First-principles data

Cl on O's site in amorphous In-Zn oxide (In:Zn = 5:1), at an O site originally bonded to In at 2.09 Å, In at 2.10 Å, In at 2.16 Å, Fermi level at the conduction band minimum, against ½Cl2 and ½O2; DD-PBE0 (remark: a learned potential made the glass; not checked against measurements; one site in one model; may include the glass's own relaxation; includes a lasting rearrangement of the glass); formation energy in charge state +1: 1.44 eV
P in place of one Ni atom 1.4 Å below the Al-terminated NiAl(100) surface; rev-vdW-DF2 (remark: this method missed its lab check on pure metals; the clean slab may be magnetic; metastable, as the impurity lies over 1 eV lower away from the site); incorporation energy of P in place of Ni (P supplied by gaseous PH3 minus 3/2 H2, removed atom added to the ferromagnetic Ni crystal): 1.43 eV
Ir on Ru's site in amorphous Ru46W28N26, mean over sites; r2SCAN (remark: not checked against measurements; a learned potential made the glass; only 2 sites gave a value); E_sub with μ_Ir and μ_Ru set to the bulk elements: 0.02 eV
Tc–In pair (neutral atoms, isolated), ΔE = E_pair − ΣE_atom, lowest electronic state identified; scalar-relativistic MP2 (remark: not checked against measurements); V(r = 1.5 Å): 28.18 eV; V(r = 1.6 Å): 19.27 eV; V(r = 1.8 Å): 7.345 eV; V(r = 2 Å): 2.261 eV; V(r = 2.2 Å): 0.339 eV; V(r = 2.4 Å): -0.494 eV
first intermediate in the aqueous cleavage of the Si-Si bond of SiHF-Si on an edge of a ten-atom cage cut from silicon and capped with H, as on a (100) face (a cluster model of silicon) by HF, 3 further explicit waters, etchant at 1 mol/L, associative path; at this point: adduct; ωB97M-V/SMD//B3LYP-D4; Si–Si(leaving group) Wiberg bond index: 0.94; IAO net charge q(Si) of the central atom: 0.83 e; leaving-silicon IAO charge: 0.00 e
solid Zr(C8H14NO2)2(OiPr)2 (C8H14NO2 has SMILES CCN(CC)C(=O)C=C(C)[O-]), molecular crystal, space group P21/c, 4 formula units per primitive cell; rev-vdW-DF2 (remark: this method missed its lab check on differences between like compounds; this functional's sublimation energies depend on the pseudopotentials); electronic energy change on sublimation (no vibrational terms): 176.7 kJ/mol; estimated sublimation enthalpy ΔH_sub at 298 K (static ΔE_sub − 2RT): 171.7 kJ/mol; rigid-molecule static sublimation energy (in-crystal molecular geometry): 194.3 kJ/mol; negative of the monomer deformation energy in the crystal (−E_def): -17.6 kJ/mol
adsorbate-free Si(001)-(2x1), band of the symmetric Si-H stretch of SiH2 bonded to Ge and Si (mixed with the Si-H stretch of SiH3 bonded to Si; one mode per cell) at the reacting site after the step Si2H6(g) → Si2H5* + H* (at neighbouring atoms of two dimers in one row (bare Si and bare Ge)), 2.4 nm² per periodic cell; PBEsol (remark: the product may have lower forms); average length of the stretching bonds: 1.501 angstrom
the gas-phase reaction Si(CH3)3(NHSi(CH3)3) + SiCl(OSiH3)3 → SiCl(CH3)3 + Si(CH3)3(NHSi(OSiH3)3), second reactant: a molecular model of a chloride; surface modeled: silica; transition-state theory with Eckart tunneling on ωB97M-V//ωB97X-D3(BJ) (remark: not checked against measurements; part of the path wasn't followed, so the barrier may be higher); log10 of the ratio of reaction rate to collision rate at 100 °C in the high-pressure limit: -20.4; log10 of the ratio of reaction rate to collision rate at 200 °C in the high-pressure limit: -18.2; log10 of the ratio of reaction rate to collision rate at 300 °C in the high-pressure limit: -16.6; log10 of the ratio of reaction rate to collision rate at 400 °C in the high-pressure limit: -15.5
pristine Mo(110), Cl atom (bonded to 3 Mo of the surface; one of 3 alike) of reacted GaCl3 (split into Ga (on Mo) and 3 × Cl (on Mo)), adsorbate coverage of 0.89 per nm²; r2SCAN on r2SCAN+rVV10 geometries (remark: other products may be lower); ground-state Bader charge of Cl: -0.64 e; Bader charge of Cl with the core hole (hole charge included): -0.12 e; change in adsorbate Bader electron population from the ground state to the core-hole state (overestimates electron transfer): 0.58; max–min spread in initial-state Cl 2p3/2 chemical shifts among like atoms: 0.12 eV
orthorhombic La3Ni3Zn (Cmcm, No. 63), crystal structure from r²SCAN, cell edges a, b, c in order of increasing length; r2SCAN; specific Sharvin conductance, (111) plane: 0.421 ×10¹⁵ S/m²
amorphous multicomponent oxide with In, Ga and Zn cations in a mole ratio of 3:1:2, O atom (bonded to 2 In and 2 Zn; to 1 In and 3 Zn without the defect; 3.42 Å from the defect) at interstitial H (charge +1; as a hydroxyl; nearest metals Zn at 2.5 Å, Ga at 2.5 Å, In at 2.6 Å, In at 2.8 Å and In at 2.9 Å); HSE06 on r2SCAN geometries (remark: such values missed their lab check; a learned potential made the glass; the sign means little, as η is near 1); C_Q(¹⁷O): 1.75 MHz
oxygen-deficient Al-doped rutile TiO2 (2 Ti-site Al and 1 O vacancy in 16 f.u.), lowest arrangement found, (101) film clamped to the lattice of IrO2, space group Cm, the ideal rutile cell's axes; r2SCAN+rVV10 (remark: not checked against measurements; the rutile cell can't hold a distortion that may lower it; functionals give different space groups; for one orientation of the dopants; undoped rutile TiO2 comes out much too soft; includes local shifts around the defects); average polar shift of Ti in the a direction: 0.035 angstrom; mean polar off-centring of titanium along the b axis: 0.033 angstrom; average c-axis polar displacement of titanium atoms: 0.000 angstrom
the reaction AlH2F* → AlH2* + F* on Al/Ir-terminated IrAl(110); optB88-vdW//rev-vdW-DF2 (remark: the same calculation in rev-vdW-DF2 missed its lab check; a bond is so stretched that an adsorbate may be little more than its pieces; the saddle has no imaginary mode on a rigid slab); forward barrier Ea,fwd, referenced to the adsorbed reactant: 1.40 eV
amorphous TiO2 with 4.1 OH/nm², reaction MoCl5 → MoCl4* + Cl* at a full inhibitor layer of acetic acid (bound by AcOH + OH* → C2H3O2* + H2O; 4.1 per nm²), 1.46 nm² supercell, gas pressure 10 Pa; transition-state theory on rev-vdW-DF2//r2SCAN+rVV10 (remark: not checked against measurements; one patch of a glass that a learned potential made; the product can fall back, so it assumes a further step that takes 1 s; with estimated vibrations); log10 of the net rate per site in s⁻¹ at 250 °C, for this reaction in the absence of competing ones: -9.7; log10 of the net rate per site in s⁻¹ at 400 °C, for this reaction in the absence of competing ones: -10.7; log10 of the net rate per site in s⁻¹ at 550 °C, for this reaction in the absence of competing ones: -11.3
HF2⁻-induced rupture of the Si–C bond of SiF3-CH(SiH3)2 (a molecular model of SiC or SiCO) in aqueous media, associative pathway, 3 additional explicit waters, etchant concentration 1 mol/L; PBE0-D3(BJ)/SMD//B3LYP-D4 (remark: this method missed its lab check); free energy of the product complex with respect to the isolated reactants at 25 °C: -96.8 kJ/mol
bare Ru(0001) surface, reaction Co(C5H5)(CO)* → Co(C5H5)* + CO* (further dissociation; following CoCp(CO)2 → Co(C5H5)(CO)* + CO*; the grafted Co is bonded to three Ru of the surface), in-plane supercell area 1.01 nm²; r2SCAN+rVV10 (remark: not checked against measurements; a structure isn't fully relaxed); reaction energy to the product at the most stable site found: 0.05 eV
AsBr2⁻ formation by electron attachment to gas-phase AsClBr2 with loss of a neutral chlorine atom; r2SCAN-D4//ωB97X-D3(BJ) (remark: not checked against measurements; a ground state's spin is unsure); thermochemical onset at 0 K: 1.37 eV
pseudomorphic Al0.25Ga0.75N on GaN(0001), N atom (bonded to 4 Ga at 1.94 to 1.95 Å; 1.0 Å into the GaN from the interface at the N face (000-1) of GaN) in a stack; PBEsol ΔSCF on HSE06 geometries (remark: atoms' shifts narrowly missed their lab check; one small model of the interface; the alloy is an ordered stand-in); EB − ⟨EB⟩ for N 1s (average taken inside the GaN): -0.04 eV; initial-state contribution to the N 1s core-level shift relative to the mean line inside the GaN: -0.05 eV; final-state term of ΔEB(N 1s) relative to the mean line in the GaN interior: 0.01 eV
gas-phase reaction SiMe3(NHSiMe3) → SiMe3 + NHSiMe3; PBE0-D3(BJ) (remark: not checked against measurements); bond-breaking enthalpy at 298 K: 461.9 kJ/mol; reaction entropy ΔSr (298 K, 1 bar): 199 J/(mol K)
(0001)/(111)-oriented Ru(hcp)/Rh(fcc) interface, the lowest in energy of 3 small samples, listed from the bottom up, strained by up to 0.3%, close-packed rows parallel, with about 50% of the atoms exchanged at random between the two interfacial planes; RPBE (remark: the same calculation in r2SCAN missed its lab check; the mixing is imposed, and needn't be stable); W_adh for Ru (bottom)/Rh (top), incl. unmixing energy: 4.22 J/m²
w-AlN:Sc with Sc at 50% of cation sites, filling adjacent (0001) cation layers successively, free of stress, Al24Sc24N48 per cell, coherent 180° polarization switching through the hexagonal layered form; r2SCAN (remark: not checked against measurements); ferroelectric switching energy barrier: 42.2 meV per formula unit; energy difference between the reversed and initial states at fixed dopant positions: 0.0 meV per formula unit
gas-phase reaction Rh(acac)(C2H4)2 + H2 → RhH(C2H4)2 + Hacac, acac: acetylacetonato; CCSD(T)//PBE0-D3(BJ) (remark: not checked against measurements); ΔH(298 K) of reaction: 140.9 kJ/mol
Si0.5Ge0.5(100)-(2×1), with one Cl on each dimer atom, band of the Ge-Cl stretch of Cl bonded to Ge (4 modes per cell), 1.2 nm² cell; rev-vdW-DF2 (remark: one random arrangement of the alloy); average length of the stretching bonds: 2.182 angstrom
monoclinic indium gallium zinc oxide (InGaZnO4) (P2/m, No. 10), Li substituting for Zn, Ga and Zn ordered in rows, charge -1, atom: Zn with 5 O at 1.96 to 2.25 Å, 3.2 Å from the defect; r2SCAN ΔSCF (remark: such values missed their lab check, which had only other elements); change in zinc 2p binding energy from its perfect-crystal value: -0.45 eV; initial-state component of the zinc 2p XPS chemical shift, referenced to the defect-free host: -0.46 eV; final-state contribution to the Zn 2p core-level shift relative to the perfect crystal: 0.01 eV